Computed values

tetragonal DyMgSn (I4/mmm); r²SCAN+rVV10 (remark: 4f moments left out); net spin moment: 0.00 Bohr magnetons per atom